Task: estimate the PBEsol result for orthorhombic Al3As2GaP2 [Amm2] ([100] axis strained by +1.6%, remaining dimensions unchanged) (remark: doubtful).
Answer: mean electronic dielectric constant ε∞ 9.719 and static refractive index n(0) averaged over directions 3.118

Q: What does PBEsol give for orthorhombic AlGa4N3O3 [Pmm2]?
A: The mean electronic dielectric constant ε∞ is 4.451 and the static refractive index n(0) averaged over directions is 2.110.

Q: What does PBEsol give for tetragonal Cd2GaKSe4 [I-4] (remark: doubtful)?
A: The mean electronic dielectric constant ε∞ is 6.923 and the static refractive index n(0) averaged over directions is 2.631.

In the lab, AgAlSe2 (I-42d) shows a refractive index of 2.47 (chalcopyrite).
Q: What does PBEsol give for chalcopyrite AgAlSe2 (remark: doubtful)?
A: The mean electronic dielectric constant ε∞ is 7.386 and the static refractive index n(0) averaged over directions is 2.718.

Q: What does PBEsol give for monoclinic AgCaSe4SrY [P2/m] (biaxial ε∥ = -1.6%, (001) plane) (remark: doubtful)?
A: The mean electronic dielectric constant ε∞ is 7.412 and the static refractive index n(0) averaged over directions is 2.723.

Task: estimate the PBEsol result for B6NP5 [Pmm2] (remark: doubtful).
Answer: mean electronic dielectric constant ε∞ 9.148 and static refractive index n(0) averaged over directions 3.025

Q: What does r2SCAN give for hexagonal Ba3Ca3O18Sr2Ta4 [P-6]?
A: The mean electronic dielectric constant ε∞ is 3.563, the static refractive index n(0) averaged over directions is 1.887 and the optical anisotropy Δn (ne − no) is -0.109.

Q: What does PBEsol give for orthorhombic Na2S3 [Fdd2]?
A: The mean electronic dielectric constant ε∞ is 3.860 and the static refractive index n(0) averaged over directions is 1.965.

Task: estimate the PBEsol result for rhombohedral C7Si4Ti3 [R3m] (remark: doubtful).
Answer: mean electronic dielectric constant ε∞ 12.82 and static refractive index n(0) averaged over directions 3.581

Task: estimate the SOGGA11 result for ZrSiC2 [P3m1] (remark: doubtful).
Answer: mean electronic dielectric constant ε∞ 13.99 and static refractive index n(0) averaged over directions 3.741

Q: What does r2SCAN+D3(BJ)-ATM give for CaS3 [Aea2] (-0.75% biaxial strain in the (001) plane) (remark: doubtful)?
A: The mean electronic dielectric constant ε∞ is 5.681 and the static refractive index n(0) averaged over directions is 2.384.

Q: What does r2SCAN give for orthorhombic ordered NaBr0.75Cl0.25 [Amm2]?
A: The mean electronic dielectric constant ε∞ is 2.139 and the static refractive index n(0) averaged over directions is 1.462.

In experiments on Sc2O3 (Ia-3), the electronic permittivity is 4 (square of refractive index) and the refractive index is 1.99.
Task: estimate the r2SCAN result for Sc2O3 [P-421c].
Answer: mean electronic dielectric constant ε∞ 3.733, static refractive index n(0) averaged over directions 1.932 and optical anisotropy Δn (ne − no) -0.001

Q: What does r2SCAN give for monoclinic LaRb2Te4Y [P2/m]?
A: The mean electronic dielectric constant ε∞ is 5.568 and the static refractive index n(0) averaged over directions is 2.360.

When unstrained CdP2Si (I-42d) is measured, the refractive index is 3.414 (at 632.8 nm, in the basal plane, 300 K).
Q: What does r2SCAN+D4 give for chalcopyrite CdP2Si (+1.2% uniaxial deformation along [110])?
A: The mean electronic dielectric constant ε∞ is 9.621 and the static refractive index n(0) averaged over directions is 3.102.

Task: estimate the PBEsol result for trigonal Br6KNaTe [P312] (+1% uniaxial deformation along [11-20]).
Answer: mean electronic dielectric constant ε∞ 3.537 and static refractive index n(0) averaged over directions 1.881